Computed values

PET-MAD-S 1.6 (machine-learned potential) predicts that monoclinic ordered Sc0.3In0.1Ga0.2Al0.4N (No. 5) has a formation energy of -1.31 eV/atom.
HSE predicts that tetragonal W4VNb5 (No. 123) (remark: doubtful: it includes the strain energy of another functional's geometry) has a formation energy of -0.01 eV/atom.